We ran r2SCAN molecular dynamics on the recoil ejection of SiCl from the surface of H-capped Si(111) (one H per first-layer Si) functionalized with 2.6 Cl per nm² by displacement of H (9.603 eV center-of-mass recoil of SiCl along the outward normal, with its Si atom 2.08 Å below the highest atom and 3 Si-Si bonds to the substrate, cell area 1.15 nm², T = 0 K, one trajectory) and found that its SiCl height at 124.17 fs relative to its initial position is 3.53 Å.